Computed values

## one Y atom on free-standing graphene with a six-atom hole (one ring) whose 6 rim atoms are replaced by N
RPBE on r2SCAN+rVV10 geometries results
remark: the same calculation in r2SCAN+rVV10 missed its lab check
E_ads at the most favorable site, referenced to the isolated atom, positive for binding: 7.89 eV
energy at the most stable site relative to an adatom on the pristine sheet: -6.94 eV

## one Zr atom on free-standing monolayer h-BN with a four-atom hole (one N and its three neighbours)
r2SCAN+rVV10 results
remark: this method missed its lab check
E_ads at the most favorable site, referenced to the isolated atom, positive for binding: 14.25 eV
energy change on moving one Zr atom from the bulk to its most stable site: -8.29 eV
energy at the most stable site relative to an adatom on the pristine sheet: -13.24 eV

## one Co atom on free-standing monolayer h-BN with a single B vacancy
rev-vdW-DF2 on r2SCAN+rVV10 geometries results
remark: the same calculation in r2SCAN+rVV10 missed its lab check
E_ads at the most favorable site, referenced to the isolated atom, positive for binding: 8.97 eV
penetration transition-state energy vs. free atom: -7.74 eV
energy at the most stable site relative to an adatom on the pristine sheet: -8.41 eV
energy difference between the penetration transition state and an adatom on the pristine sheet, positive if the transition state is higher: -7.19 eV

## single Sn atom on freestanding graphene containing a V6 pore (one missing hexagon)
HSE06+rVV10 on r2SCAN+rVV10 geometries results
remark: the same calculation in r2SCAN+rVV10 missed its lab check
E_ads at the most favorable site, referenced to the isolated atom, positive for binding: 6.25 eV
energy at the most stable site relative to an adatom on the pristine sheet: -5.79 eV

## single Ir atom on freestanding monolayer 1H-WSe2 with one W and its six coordinating Se atoms removed
rev-vdW-DF2 on r2SCAN+rVV10 geometries results
remark: the same calculation in r2SCAN+rVV10 missed its lab check; the empty opening is metastable
E_ads at the most favorable site, referenced to the isolated atom, positive for binding: 8.38 eV
energy at the most stable site relative to an adatom on the pristine sheet: -5.55 eV

## Cu (#225), substitutional In-Rh pair (both on Cu sites), cell with 108 lattice sites, actual separation 2.63 Å, nominal site separation 2.53 Å, 4 mutual host neighbours
PBEsol on rescaled r2SCAN geometries results
remark: the same calculation in r2SCAN missed its lab check on indium's pairs in Cu and Ag
binding energy (positive for attraction): 0.128 eV

## Li on free-standing pristine 1L h-BN under +4% biaxial strain (tensile)
HSE06+rVV10 on r2SCAN+rVV10 geometries results
remark: the same calculation in r2SCAN+rVV10 missed its lab check
E_ads at the most favorable site, referenced to the isolated atom, positive for binding: 0.15 eV
penetration transition-state energy vs. free atom: 4.98 eV

## one Li atom on free-standing monolayer 1H-MoS2 with one Mo vacancy
RPBE on r2SCAN+rVV10 geometries results
remark: the same calculation in r2SCAN+rVV10 missed its lab check
E_ads at the most favorable site, referenced to the isolated atom, positive for binding: 3.97 eV
penetration transition-state energy vs. free atom: -3.30 eV
energy at the most stable site relative to an adatom on the pristine sheet: -2.57 eV
energy difference between the penetration transition state and an adatom on the pristine sheet, positive if the transition state is higher: -1.89 eV

## one Ag atom on free-standing monolayer 1H-MoS2 with Nb in place of one Mo
HSE06+rVV10 on r2SCAN+rVV10 geometries results
remark: the same calculation in r2SCAN+rVV10 missed its lab check
E_ads at the most favorable site, referenced to the isolated atom, positive for binding: 2.44 eV
penetration transition-state energy vs. free atom: 4.62 eV
energy at the most stable site relative to an adatom on the pristine sheet: -1.72 eV
energy difference between the penetration transition state and an adatom on the pristine sheet, positive if the transition state is higher: 5.35 eV

## single Au adatom on free-standing monolayer h-BN with one B monovacancy under 6% biaxial tensile strain
r2SCAN+rVV10 results
remark: this method missed its lab check
E_ads at the most favorable site, referenced to the isolated atom, positive for binding: 4.55 eV
penetration transition-state energy vs. free atom: -4.12 eV
energy change on moving one Au atom from the bulk to its most stable site: -0.74 eV
energy of the penetration transition state referenced to bulk Au: -0.31 eV
energy at the most stable site relative to an adatom on the pristine sheet: -3.88 eV
energy difference between the penetration transition state and an adatom on the pristine sheet, positive if the transition state is higher: -3.45 eV

## lone aluminum adatom on suspended monolayer graphene with a single C vacancy whose 3 bordering atoms are all nitrogen substitutionals
rev-vdW-DF2 on r2SCAN+rVV10 geometries results
remark: the same calculation in r2SCAN+rVV10 missed its lab check
E_ads at the most favorable site, referenced to the isolated atom, positive for binding: 5.46 eV
penetration transition-state energy vs. free atom: -3.53 eV
energy at the most stable site relative to an adatom on the pristine sheet: -4.31 eV
energy difference between the penetration transition state and an adatom on the pristine sheet, positive if the transition state is higher: -2.39 eV

## one W atom on free-standing monolayer 1H-WSe2 with two Se vacancies, one in each face and as close as they can be
rev-vdW-DF2 on r2SCAN+rVV10 geometries results
remark: the same calculation in r2SCAN+rVV10 missed its lab check
E_ads at the most favorable site, referenced to the isolated atom, positive for binding: 5.54 eV
penetration transition-state energy vs. free atom: -3.48 eV
energy at the most stable site relative to an adatom on the pristine sheet: -4.22 eV
energy difference between the penetration transition state and an adatom on the pristine sheet, positive if the transition state is higher: -2.16 eV

## one Hf atom on suspended single-layer 1H-MoSe2 with a vacancy cluster of one Mo plus three nearest-neighbour Se atoms, cut from the top face
r2SCAN+rVV10 results
remark: this method missed its lab check
E_ads at the most favorable site, referenced to the isolated atom, positive for binding: 8.39 eV
energy change on moving one Hf atom from the bulk to its most stable site: -1.71 eV
energy at the most stable site relative to an adatom on the pristine sheet: -6.08 eV

## one Ag atom on free-standing graphene with a six-atom hole (one ring) whose 6 rim atoms are replaced by N
HSE06+rVV10 on r2SCAN+rVV10 geometries results
remark: the same calculation in r2SCAN+rVV10 missed its lab check
E_ads at the most favorable site, referenced to the isolated atom, positive for binding: 3.04 eV
energy at the most stable site relative to an adatom on the pristine sheet: -2.86 eV

## one Ni atom on free-standing graphene with a 21.8° tilt boundary of pentagons and heptagons
RPBE on r2SCAN+rVV10 geometries results
remark: the same calculation in r2SCAN+rVV10 missed its lab check
E_ads at the most favorable site, referenced to the isolated atom, positive for binding: 0.99 eV
penetration transition-state energy vs. free atom: 2.65 eV
energy at the most stable site relative to an adatom on the pristine sheet: -0.23 eV
energy difference between the penetration transition state and an adatom on the pristine sheet, positive if the transition state is higher: 3.40 eV

## one W atom on free-standing monolayer h-BN with a single B vacancy, at 6% biaxial tension
rev-vdW-DF2 on r2SCAN+rVV10 geometries results
remark: the same calculation in r2SCAN+rVV10 missed its lab check
E_ads at the most favorable site, referenced to the isolated atom, positive for binding: 11.28 eV
penetration transition-state energy vs. free atom: -11.13 eV
energy at the most stable site relative to an adatom on the pristine sheet: -10.78 eV
energy difference between the penetration transition state and an adatom on the pristine sheet, positive if the transition state is higher: -10.63 eV

## free-standing monolayer h-BN with a four-atom hole (one N and its three neighbours) whose 6 rim atoms each carry one H, plus one adsorbed Ru atom
HSE06+rVV10 on r2SCAN+rVV10 geometries results
remark: the same calculation in r2SCAN+rVV10 missed its lab check; a lower state that displaces an atom of the sheet isn't counted
E_ads at the most favorable site, referenced to the isolated atom, positive for binding: 0.79 eV
energy at the most stable site relative to an adatom on the pristine sheet: 0.01 eV

## Ru (#194), N_i–N_i defect pair, 96-atom host supercell, solutes separated by 4.31 Å, no host atom adjacent to both, 6 ruthenium atoms around each nitrogen
r2SCAN meta-GGA results
remark: not checked against measurements; may not be converged with the k-mesh
binding energy (positive for attraction): 0.007 eV

## single K atom on freestanding graphene with a divacancy reconstructed into three pentagons and three heptagons
RPBE on r2SCAN+rVV10 geometries results
remark: the same calculation in r2SCAN+rVV10 missed its lab check
E_ads at the most favorable site, referenced to the isolated atom, positive for binding: 2.00 eV
penetration transition-state energy vs. free atom: 9.93 eV
energy at the most stable site relative to an adatom on the pristine sheet: -1.11 eV
energy difference between the penetration transition state and an adatom on the pristine sheet, positive if the transition state is higher: 10.82 eV

## 1H-TaS2 monolayer, free-standing, with one top-side S point vacancy and one Ti atom
r2SCAN+rVV10 on rev-vdW-DF2 geometries results
remark: this method missed its lab check; noisy, as this method makes the sheet falsely magnetic
E_ads at the most favorable site, referenced to the isolated atom, positive for binding: 5.29 eV
penetration transition-state energy vs. free atom: -2.80 eV
energy at the most stable site relative to an adatom on the pristine sheet: 0.50 eV
energy difference between the penetration transition state and an adatom on the pristine sheet, positive if the transition state is higher: 2.98 eV

## single Pt adatom on free-standing monolayer h-BN with one B monovacancy under 2% biaxial tensile strain
HSE06+rVV10 on r2SCAN+rVV10 geometries results
remark: the same calculation in r2SCAN+rVV10 missed its lab check
E_ads at the most favorable site, referenced to the isolated atom, positive for binding: 7.11 eV
penetration transition-state energy vs. free atom: -6.02 eV
energy at the most stable site relative to an adatom on the pristine sheet: -5.42 eV
energy difference between the penetration transition state and an adatom on the pristine sheet, positive if the transition state is higher: -4.33 eV

## Ir (Fm-3m), Al-O pair (Al on Ir's site and O off-centre on a vacant Ir site), 108-site supercell, 1.79 Å apart, on lattice sites 2.72 Å apart, sharing no host neighbours, O beside 2 Ir
r2SCAN meta-GGA results
remark: this method missed its lab check on indium's pairs in Cu and Ag; may include binding to the vacancy beside O
binding energy (positive for attraction): 0.940 eV

## 1H-MoSe2 monolayer, free-standing, with one top-side Se point vacancy and one Y atom
rev-vdW-DF2 on r2SCAN+rVV10 geometries results
remark: the same calculation in r2SCAN+rVV10 missed its lab check
E_ads at the most favorable site, referenced to the isolated atom, positive for binding: 5.51 eV
penetration transition-state energy vs. free atom: -0.67 eV
energy at the most stable site relative to an adatom on the pristine sheet: -3.47 eV
energy difference between the penetration transition state and an adatom on the pristine sheet, positive if the transition state is higher: 1.37 eV

## one Ir atom on free-standing pristine graphene, at 6% biaxial tension
rev-vdW-DF2 on r2SCAN+rVV10 geometries results
remark: the same calculation in r2SCAN+rVV10 missed its lab check
E_ads at the most favorable site, referenced to the isolated atom, positive for binding: 2.04 eV
penetration transition-state energy vs. free atom: 0.46 eV